Simulation summary

[HSE06 on r²SCAN geometries] low-density amorphous structure of InGaZnO4 at 5.53 grams per cubic centimetre, O atom (bonded to 2 In, 1 Ga and 1 Zn; to 1 In, 1 Ga and 1 Zn without the defect; 3.32 Å from the defect) at an O vacancy holding one H (charge -1; as H on metal; the missing O was bonded to 2 In and 1 Ga; nearest metals In at 1.4 Å, In at 2.1 Å, Ga at 2.7 Å, Ga at 3.2 Å and Zn at 3.2 Å) (remark: such values missed their lab check; a learned potential made the glass; it may ionize in a larger cell; metals trap two of the electrons, and in HSE06 such forms are almost never as stable as charge +1): quadrupole coupling C_Q of ¹⁷O = 5.11 MHz
[r²SCAN+rVV10] isolated Ru adatom on W(110) whose top layer contains In at a fraction of 1/4 (remark: the added element's arrangement is assumed): energy change on exchange with a surface atom = -0.574 eV
[harmonic transition-state theory on r²SCAN+rVV10//rev-vdW-DF2] bond scission of adsorbed CH3NC(CH2)NCH2 that gives CH3NC(CH2)N* and CH2* on the Si-terminated (111) surface of NiSi2 (remark: the same calculation in rev-vdW-DF2 missed its lab check on barriers): log10 of the forward rate constant in s⁻¹ (200 °C) = 1.5, log10 of the forward rate constant in s⁻¹ (300 °C) = 3.5, log10 of the forward rate constant in s⁻¹ (400 °C) = 5.0, log10 of the backward rate constant in s⁻¹ (300 °C, per site at unit coverages) = 4.5
[RPBE//rev-vdW-DF2] the reaction CH3OH* → CH3O* + H* on Rh(111): activation barrier from the adsorbed reactant = 0.93 eV, energy of the transition state relative to the gas-phase reactant = 0.91 eV
[LAK on r²SCAN geometries] amorphous In-Zn oxide (In:Zn = 1:1), Zn atom (bonded to 4 O; 2.97 Å from the defect) at an O vacancy (charge +2; the missing O was bonded to 4 In; nearest metals In at 2.1 Å, In at 2.3 Å, In at 2.3 Å, In at 2.6 Å and Zn at 3.0 Å) (remark: such values missed their lab check; a learned potential made the glass): quadrupole coupling C_Q of ⁶⁷Zn = -13.0 MHz
[r²SCAN] diamond-cubic Ge (Fd-3m), interstitial C, net spin 1 μB at charge +1 and 0 μB at charge 0 (remark: the spin is unsure; such barriers missed their lab check, and real ones can be far lower): classical capture barrier from the configuration-coordinate curves (hole capture at charge 0) = 0.00 eV
[a collision-limit estimate on r²SCAN-D4//PBE0-D3(BJ)] gas-phase reaction SnMe2(OMe)2 → SnMe(OMe)2 + Me (remark: not checked against measurements): log10 of an upper bound on the high-pressure rate constant in s⁻¹ (200 °C) = -9.1, log10 of an upper bound on the high-pressure rate constant in s⁻¹ (300 °C) = -4.2, log10 of an upper bound on the high-pressure rate constant in s⁻¹ (400 °C) = -0.8
[r²SCAN] a-In–Ga–Zn–O with cation ratio In:Ga:Zn = 4:1:1, O atom (bonded to 2 In and 1 Ga; 2.70 Å from the defect) at interstitial H (charge +1; as a hydroxyl; nearest metals Ga at 2.4 Å, In at 2.7 Å, In at 2.7 Å, Ga at 2.9 Å and Ga at 3.1 Å) (remark: such values missed their lab check; a learned potential made the glass): quadrupole coupling C_Q of ¹⁷O = 4.87 MHz, field-gradient asymmetry η = 0.05
[ωB97X-D3(BJ)] gaseous BMe(OMe)⁻, singlet, anion of: methoxo(methyl)boron: B-C distance (center to ligand) = 1.615 Å, B-O distance = 1.399 Å, C-B-O angle = 107 degrees
[scalar-relativistic r²SCAN] two-atom system of uncharged V and Cu in free space, lowest electronic state identified: energy of the next electron configuration found above the lowest (0.2 Å apart) = 0.45 eV, energy of the next electron configuration found above the lowest (0.3 Å apart) = 0.62 eV, energy of the next electron configuration found above the lowest (0.4 Å apart) = 0.18 eV, energy of the next electron configuration found above the lowest (0.5 Å apart) = 0.08 eV, energy of the next electron configuration found above the lowest (0.6 Å apart) = 0.91 eV, energy of the next electron configuration found above the lowest (0.9 Å apart) = 0.84 eV
[r²SCAN] polar o-HfO2 with 9.38% of the cations replaced by Be and 4.69% of the O sites left vacant as compensation, stress-free, single Hf29Be3O61 special quasirandom structure, collective polarization reversal through the Pbcm intermediate with oxygen crossing the cation planes (remark: not checked against measurements; the polar phase is strongly distorted; a more distorted form of the stress-free polar phase is lower; includes an atom's hop to another site): switching barrier = 138.7 meV per formula unit, energy of the reversed state relative to the start, with the dopants left in place = 19.3 meV per formula unit, spontaneous polarization (half the charge switched along c) = 74.6 μC/cm²
[HSE] chlorine atom replacing sulfur in a free-standing 1T-ZrS2 monolayer (remark: a shallow level, mostly set by the cell's size; depends on the cell's size; such values missed their lab check): transition level above valence band (+1/0) = 1.81 eV, transition level below conduction band (+1/0) = 0.24 eV, transition level relative to the vacuum level (+1/0) = -5.30 eV
[transition-state theory on r²SCAN+rVV10 (no better than guessing on published processes)] Ru(0001), with a quarter layer of O in hcp hollows (2×2) versus amorphous SiO2 with 4.1 OH per nm², initial uptake of RuO4 with no inhibitor, gas-phase precursor at a pressure of 10 Pa (remark: this method missed its lab check on sticking probabilities; first steps on ideal surfaces, not a film's selectivity; one patch of a glass that a learned potential made; the limits are for a further step that takes 1 s or no time; the slab has a lower form; this approach missed its lab check on selectivity; uptake on O-covered Ru may be too high): lower limit of log10 of the uptake rate on O-covered Ru over that on SiO2 (150 °C) = 11.3, lower limit of log10 of the uptake rate on O-covered Ru over that on SiO2 (250 °C) = 10.0, lower limit of log10 of the uptake rate on O-covered Ru over that on SiO2 (350 °C) = 9.1, upper limit of log10 of the uptake rate on O-covered Ru over that on SiO2 (150 °C) = 23.4, upper limit of log10 of the uptake rate on O-covered Ru over that on SiO2 (250 °C) = 22.0, upper limit of log10 of the uptake rate on O-covered Ru over that on SiO2 (350 °C) = 21.1
[optB88-vdW//rev-vdW-DF2] dissociation of adsorbed Ti(NH)F3 into adsorbed TiNF3 and H on the N/Ti-terminated TiN(100) surface (remark: this method puts whole depositions too far uphill): reaction energy (each species adsorbed separately) = 0.83 eV
[rev-vdW-DF2] SiO2(101) (α-cristobalite, 4.9 single silanols/nm²), band of the Si-O stretch of OH bonded to Si (mixed with the bend of OH bonded to Si; motion of the slab's own bonds; 4 modes per cell) at the reacting site before the step O-H* + SiH2I2 → O-SiH2I* + HI, lateral cell size 1.6 nm²: mean length of the stretching bonds = 1.644 Å
[PBEsol ΔSCF on r²SCAN+rVV10 geometries] (2×2)-O/Ru(0001) (0.25 ML, hcp hollow), surface Ru atom (bonded to 2 H and 9 Ru, and to Si of the adsorbate; 1.0 Å below the adsorbate-free surface's top heavy atom) beside reacted SiH3Cl (split into ClHSi (on O and Ru) and 2 × H (on Ru)), areal coverage of 0.99 per square nanometer (remark: its lab check passed, but had no case like this; other products may be lower): core-level Ru 3d5/2 binding energy (from the Fermi level, calibrated to one measured line) = 279.76 eV, core-level Ru 3d5/2 binding-energy shift (relative to the substrate's own line) = -0.23 eV
[PBE0-D3(BJ)//ωB97X-D3(BJ)] electron-impact polar dissociation of Ga(CF3) gas to CF3⁻ + Ga⁺ (remark: not checked against measurements): thermochemical threshold energy at 0 K = 7.17 eV
[B3LYP-D4/C-PCM] second activated complex formed as Cl⁻ breaks the Sn–O bond of Sn(OH)3-OSn(OH)3 (a cluster mimicking SnO2) in aqueous solution, 3 further explicit waters, etchant at 1 mol/L, a path on which the metal first binds the new group; at this point: Sn-O breaks: Sn-O distance (bond to the leaving group) = 3.213 Å, magnitude of the imaginary frequency = 47 cm-1
[r²SCAN] a-In–Ga–Zn–O with cation ratio In:Ga:Zn = 5:1:6, Zn atom (bonded to 4 O; 3.92 Å from the defect) at an O vacancy holding one H (charge -1; as H on metal; the missing O was bonded to 1 In, 1 Ga and 1 Zn; nearest metals In at 1.7 Å, In at 2.0 Å, In at 2.3 Å, Zn at 2.3 Å and Zn at 3.7 Å) (remark: not checked against measurements; a learned potential made the glass; the structure isn't a minimum in HSE06; metals trap two of the electrons, and in HSE06 such forms are almost never as stable as charge +1; without the cell's charged background, about 0.2 eV higher per unit of positive charge; with the core hole its sign may differ): initial-state Zn 1s binding-energy shift (relative to its element's mean in the defect-free film) = 0.04 eV, initial-state Zn 1s binding-energy shift (relative to the same atom without the defect) = -0.07 eV
[r²SCAN] scandium aluminum nitride ScAl7N8 (Cm), Si at an interstitial site, ordered phase of the alloy (remark: the guest may have taken a host atom's site; this charge state isn't settled): distance from the Si atom to its nearest neighbour, N (charge +4) = 1.70 Å, distance from the Si atom to its nearest neighbour, N (charge +3) = 1.70 Å
[r²SCAN + Kubo-Greenwood on PBEsol geometries] Ta2N (ditantalum nitride) (P-3m1), randomly placed W atoms on Ta sites, 12.1 defects per 100 lattice sites, i.e. 18% of the Ta sublattice, static lattice, directionally averaged (remark: not checked against measurements; a cell changed shape, which a film might not allow): residual resistivity = 32.5 μΩ cm, residual resistivity per defect concentration = 2.7 μΩ cm per % of sites
[PBEsol at r²SCAN's lattice] HfZrO4 (HZO) (Pc), vacancy–H complex (v_Zr–H_i), C1-symmetric defect in the -1 charge state, polar orthorhombic host with alternating hafnium and zirconium (001) planes: bond length H-O (at the defect) = 0.995 Å, distance H···O (to the nearest acceptor that the defect's H faces) = 1.978 Å, bond length O-O (at the defect) = 1.470 Å
[RPBE on rescaled r²SCAN geometries] Cu (copper) (Fm-3m), Ti-O pair (Ti on Cu's site and interstitial O), 4.12 Å pair in a 108-site cell, 1 host atom common to both first shells, O–Cu coordination number 6 (remark: not checked against measurements): binding energy (positive if they attract) = 0.054 eV
[ωB97M-V//ωB97X-D3(BJ)] the gas-phase insertion SiH2I2 + SiH2 → SiH3SiHI2: reaction enthalpy at 298 K = -226.9 kJ/mol, Gibbs energy of reaction at 100 °C and 1 bar = -172.2 kJ/mol, Gibbs energy of reaction at 200 °C and 1 bar = -157.0 kJ/mol, Gibbs energy of reaction at 300 °C and 1 bar = -142.0 kJ/mol, Gibbs energy of reaction at 400 °C and 1 bar = -127.0 kJ/mol
[HSE] Y3Pt2Ga9 intermetallic (Immm), r2SCAN-relaxed structure, a < b < c: product ρλ of resistivity and mean free path (constant mean free path, along a) = 15.9 ×10⁻¹⁶ Ω m², product ρλ of resistivity and mean free path (constant mean free path, along b) = 17.7 ×10⁻¹⁶ Ω m², product ρλ of resistivity and mean free path (constant mean free path, along c) = 36.6 ×10⁻¹⁶ Ω m², product ρλ of resistivity and mean free path (constant mean free path, from the conductivity's mean over directions) = 20.5 ×10⁻¹⁶ Ω m²
[PBEsol (partly with r²SCAN force constants) + T-matrix and Boltzmann transport] zinc blende GeSi (F-43m), Cr atom occupying a Si lattice site, ordered supercell, q = 0, 2 unpaired spins, defect density 1e20 cm⁻³ (remark: the same calculation in r2SCAN missed its lab check; leaves out scattering by the defect's spin or reorientation; from a small supercell, whose images affect the defect strongly; the real, disordered material conducts heat much less well): lattice thermal conductivity at 300 K (with only the defect's mass change) = 96.9 W/(m K), lattice thermal conductivity at 300 K (with only the defect's force-constant change) = 47.1 W/(m K)
[vdW-DF2] pyrrole adsorbed on Ir(111), with a quarter layer of O in fcc hollows (2×2), molecular adsorption, coverage 0.98 nm⁻² (remark: not checked against measurements; a bond of the surface opens): adsorption energy (negative if bound) = -0.29 eV
[optB88-vdW//rev-vdW-DF2] Al3Ti (titanium trialuminide) (I4/mmm), (110) surface plane, outer planes as cut: Al2/AlTi/Al2/AlTi at depths of 0.0/1.4/2.7/4.1 Å, axes: 3.8 × 3.8 × 8.6 Å (remark: not checked against measurements): surface energy (at mid-range chemical potentials) = 1.31 J/m²
[HSE06 on r²SCAN+rVV10 geometries] a free-standing (112) film of 6 cation layers cut from anatase (I41/amd) TiO2, with 1 HCl taken up on each face per 29 Å² cell (remark: not checked against measurements; sensitive to the arrangement of H): magnitude of the difference between its faces' vacuum levels = 0.01 eV, change in ionisation energy from the bare film (from the bulk band edge, mean of both faces) = 0.57 eV
[LAK ΔSCF on r²SCAN geometries] amorphous In-Ga-O with In:Ga = 1:1, O atom (neighbours Ga at 1.91 Å (which has 5 O), In at 2.09 Å (4 O), In at 2.13 Å (5 O); 3.06 Å from the defect) at an O vacancy (charge 0; the missing O was bonded to 2 In and 1 Ga; nearest metals In at 1.8 Å, In at 2.3 Å, Ga at 3.0 Å, Ga at 3.1 Å and Ga at 3.3 Å) (remark: not checked against measurements; a learned potential made the glass): core-level O 1s binding-energy shift (relative to its element's mean in the defect-free film) = -0.56 eV
[rev-vdW-DF2] bare Co(0001), ordered monolayer of the thiol C8H18S (R-SH → RS* + ½ H2, R = octyl), 5.44 molecules per nm², 2 per cell (remark: not checked against measurements; uncertain by about 0.2 μB): change in the ferromagnetic slab's spin moment on coating = -0.5 μB per molecule
[BEEF-vdW on rev-vdW-DF2 geometries] clean Mo(110) single-crystal surface, ordered monolayer of the phosphonic acid C10H6F17O3P (R-PO(OH)2 → RPO3* + H2, R = 1H,1H,2H,2H-perfluorodecyl) (remark: this kind of calculation missed its lab check): packing density with the lowest energy per molecule (out of 2.38, 2.86 and 3.58) = 3.58 molecules/nm²